Computed values

| Compound | Space group | System | Functional | Mean distance to the nearest neighbour [Å] | Distance between the film's outermost nuclei [Å] | Shortest distance between two atoms [Å] |
|---|---|---|---|---|---|---|
| (001)-oriented Ca4PtAu surface | C2/c, no. 15 | 10.9 Å thick | DFT (r2SCAN) | 2.897 | 9.405 | 2.743 |
| (001)-oriented Ni8Sb surface | I4/mmm, no. 139 | 7.2 Å thick | DFT (r2SCAN) | 2.412 | 6.169 | 2.379 |